First-principles data

methyl-functionalized amorphous SiO2 (model of SiOCH) with 2.8 Si-CH3/nm² and 1.4 OH/nm², reaction O-H* + Si(NCO)4 → O-Si(NCO)3* + HNCO, A = 1.45 nm² per cell | HSE06-D3(BJ)//r²SCAN+rVV10 (remark: r2SCAN+rVV10 missed its lab check on barriers; one patch of a glass that a learned potential made; the slab may have a lower form) | activation barrier from the adsorbed state 1.42 eV | transition-state level, with the zero of energy at the separated reactants 0.47 eV
amorphous TiO2 with 4.1 OH per nm² after the reaction O-H* + Ru(EtCp)(NC4H4) → O-Ru(EtCp)* + pyrrole, reaction Ru(EtCp)* + H2 → RuH(EtCp)* + H* (with that H on an atom that held the fragment), A = 1.46 nm² per cell | HSE06-D3(BJ)//r²SCAN+rVV10 (remark: not checked against measurements; one patch of a glass that a learned potential made) | activation barrier from the adsorbed state 1.49 eV | transition-state level, with the zero of energy at the separated reactants 1.20 eV
OH-terminated amorphous Al2O3 (7.2 OH nm⁻²), reaction Ru(dmpd)2 → Ru(dmpd)* + dmpd* (Ru(dmpd)2 = bis(2,4-dimethylpentadienyl)ruthenium), A = 2.22 nm² per cell | ωB97M-V//r²SCAN+rVV10 (remark: r2SCAN+rVV10 missed its lab check on barriers; a higher saddle may lie on the way; an approximate top, which may be no true saddle; one patch of a glass that a learned potential made; other bonds change too; the slab has a lower form) | activation barrier from the adsorbed state 2.83 eV | transition-state level, with the zero of energy at the separated reactants 1.59 eV
amorphous HfO2 with 6.7 OH per nm², reaction O-H* + SiMe2(C2H4CF3)(NMe2) → O-SiMe2(C2H4CF3)* + HNMe2 (SiMe2(C2H4CF3)(NMe2) = (dimethylamino)dimethyl(3,3,3-trifluoropropyl)silane), 1.19 nm² cell | rev-vdW-DF2//r²SCAN+rVV10 (remark: r2SCAN+rVV10 missed its lab check on barriers; a higher saddle may lie on the way; one patch of a glass that a learned potential made) | activation barrier from the adsorbed state 0.79 eV | transition-state level, with the zero of energy at the separated reactants -0.25 eV
clean (0001) surface of cobalt, reaction Mo(NtBu)2(NMe2)2 → C12H29MoN4* + H* (by C-H scission; Mo(NtBu)2(NMe2)2 = bis(tert-butylimido)bis(dimethylamido)molybdenum), A = 1.47 nm² per cell | optB88-vdW//r²SCAN+rVV10 (remark: r2SCAN+rVV10 missed its lab check on barriers) | activation barrier from the adsorbed state 0.65 eV | transition-state level, with the zero of energy at the separated reactants -1.69 eV
pristine cubic TaN(100), distorted, reaction [C2H3O2]* + MoO2Cl2 → Cl* + [C2H3O2]MoO2Cl* at a full inhibitor layer of acetic acid (bound by AcOH → C2H3O2* + ½ H2; 5.2 per nm²), A = 1.54 nm² per cell | optB88-vdW//r²SCAN+rVV10 (remark: not checked against measurements; an unconfirmed saddle; the adsorbed precursor is ionized, so this holds only at about one per cell; the ideal slab's distortion is peculiar to this cell) | activation barrier from the adsorbed state 1.06 eV
bare C54-TiSi2(001) slab, reaction C2H3O2* + H2 → AcOH + H* at a full inhibitor layer of acetic acid (bound by AcOH → C2H3O2* + H*; 3.2 per nm²), A = 1.57 nm² per cell | r²SCAN+rVV10 (remark: this method missed its lab check on layers' densities and losses; other bonds change too; the saddle covers only part of the step; the slab has a lower form) | activation barrier from the adsorbed state 0.93 eV | transition-state level, with the zero of energy at the separated reactants 0.83 eV | maximum activation energy from any minimum along the reaction path 0.98 eV
clean (111) surface of platinum, reaction C4H9S* → C4H8 + SH* at a full inhibitor layer of butanethiol (bound by BuSH → C4H9S* + ½ H2; 5.4 per nm²), A = 1.67 nm² per cell | r²SCAN+rVV10 (remark: this method missed its lab check on layers' densities and losses; a higher saddle may lie on the way; the reference surface relaxed to a lower form) | activation energy barrier 1.73 eV
Si0.5Ge0.5(100)-(2×1), with one H on each dimer atom, reaction Ge-H* + MoO2Cl2 → Ge-(MoO2Cl2·H)*, 1.22 nm² cell | r²SCAN+rVV10 (remark: this method missed its lab check on barriers; one random arrangement of the alloy) | activation barrier from the adsorbed state 0.98 eV | transition-state level, with the zero of energy at the separated reactants 0.51 eV
bare Mo(110), reaction C5H15N2Si* → CH3* + C4H12N2Si* at a full inhibitor layer of tris(dimethylamino)(methyl)silane (bound by SiMe(NMe2)3 → SiC5H15N2* + C2H6N*; 1.3 per nm²), 1.54 nm² cell | optB88-vdW//r²SCAN+rVV10 (remark: r2SCAN+rVV10 missed its lab check on layers' densities and losses; a higher saddle may lie on the way) | activation energy barrier 0.90 eV
clean (111) surface of iridium, reaction Ru(EtCp)2 → C14H17Ru* + H* (by C-H scission; Ru(EtCp)2 = bis(ethylcyclopentadienyl)ruthenium), A = 1.02 nm² per cell | r²SCAN+rVV10 (remark: this method missed its lab check on barriers; a higher saddle may lie on the way; crowded by its periodic images; the adsorbed molecule has a nearly broken bond) | activation barrier from the adsorbed state 0.84 eV
clean (110) surface of copper, reaction RuO4 → RuO3* + O*, A = 1.08 nm² per cell | RPBE//r²SCAN+rVV10 (remark: r2SCAN+rVV10 missed its lab check on barriers) | activation barrier from the adsorbed state 0.24 eV | transition-state level, with the zero of energy at the separated reactants -1.38 eV
clean (0001) surface of ruthenium, reaction C8H20NSi* → CH2* + C7H18NSi* at a full inhibitor layer of (tert-butyl)(dimethylamino)dimethylsilane (bound by SiMe2(tBu)(NMe2) → SiC8H20N* + ½ H2; 1.9 per nm²), A = 1.57 nm² per cell | RPBE//r²SCAN+rVV10 (remark: r2SCAN+rVV10 missed its lab check on layers' densities and losses; other bonds change too) | activation energy barrier 0.68 eV
amorphous Si3N4 surface with 4.3 NH2 nm⁻² and 4.3 NH nm⁻², reaction N-H* + Si(NCO)4 → N-Si(NCO)3* + HNCO, A = 1.16 nm² per cell | HSE06-D3(BJ)//r²SCAN+rVV10 (remark: r2SCAN+rVV10 missed its lab check on barriers; its edge-sharing tetrahedra may be unusually reactive; one patch of a glass that a learned potential made; the slab has a lower form) | activation barrier from the adsorbed state 0.42 eV | transition-state level, with the zero of energy at the separated reactants -0.66 eV
clean (110) surface of tungsten, reaction C7H18NO2Si* → C3H8N* + C4H10O2Si* at a full inhibitor layer of (3-aminopropyl)triethoxysilane (bound by APTES → SiC7H18NO2* + C2H5O*; 1.3 per nm²), A = 1.48 nm² per cell | RPBE//r²SCAN+rVV10 (remark: r2SCAN+rVV10 missed its lab check on layers' densities and losses) | activation energy barrier 0.67 eV
amorphous MoO3 with 4.1 OH per nm² (a model of molybdenum's native oxide), carrying the product of O-H* + MoO2(acac)2 → O-MoO2(acac)* + Hacac, reaction MoO2(acac)* + H2 → (MoO2(acac)·H2)* (with its H-H bond parted), A = 1.46 nm² per cell | optB88-vdW//r²SCAN+rVV10 (remark: not checked against measurements; from a constrained structure, not a true saddle; one patch of a glass that a learned potential made; the precursor's own reaction is doubtful) | activation barrier from the adsorbed state 1.88 eV | transition-state level, with the zero of energy at the separated reactants 1.76 eV